Calculated properties

cubic TiFeCoSi (Fm-3m) was studied in r2SCAN meta-GGA, where its ΔEf equals -0.57 eV per atom. trigonal Bi2CoTe5 (P-3) was studied in r2SCAN+rVV10, where its volumetric mass density equals 7.34 g/cm^3, its signed distance to the hull of all other phases (positive above) equals 52 meV per atom, its E_coh equals 3.01 eV per atom and its Fermi-level density of states equals 0.23 per eV per atom. Within r2SCAN meta-GGA, cubic CuMn4GaSe8 (F-43m) is found to have a ΔEf of -0.71 eV per atom. tetragonal TiW3Mn4 (P-4m2) was studied in r2SCAN meta-GGA, where its calculated band gap equals 0.00 eV. Within r2SCAN meta-GGA, orthorhombic Ru3O8 (Cmmm) is found to have a mean atomic volume of 11.5 A^3/atom. Within r2SCAN+rVV10, Mg2(BO3)(OH) (Pnma) is found to have a magnetic moment of 0.00 μB/atom. Within HSE06 hybrid DFT, tetragonal Zr2Ge (I4/mcm) is found to have a HSE06 bulk modulus of 131 GPa, a shear modulus (HSE06) of 95 GPa and a HSE06 Young's modulus of 230 GPa. trigonal Cr2Ru3Al(21-32) surface (P-3m1) was studied in r2SCAN meta-GGA, where its electron work function equals 4.31 eV. Within r2SCAN+U, orthorhombic Cu2ZnNiO5 (Cmmm) is found to have a mean atomic volume of 12.8 A^3/atom. Within r2SCAN meta-GGA, tetragonal SrSnO (P4/nmm) is found to have a magnetic moment of 0.00 μB/atom. Within r2SCAN meta-GGA, tetragonal KFe4N4 (I4/m) is found to have a bulk modulus K of 130 GPa. Ni2ZrTe3 (P21/m) was studied in the RPA on a reaction (on r2SCAN's orbitals), where its energy released on reaction with solid S (RPA) equals 1.49 eV per S atom. Within r2SCAN+rVV10, monoclinic PdTe4 (P2_1/m) is found to have a calculated band gap of 0.00 eV. Within HSEsol, RbHgF2 (P-1) is found to have a magnetic moment of 0.00 μB/atom. monoclinic BaCaCrF7 (P2/c) was studied in HSE06 hybrid DFT, where its magnetic moment equals 0.30 μB/atom. rhombohedral YRhW3O12 (R-3) (start: HSE06) was studied in derived from G₀W₀@HSE06, where its Eg(G0W0) − Eg(HSE06) equals 0.95 eV.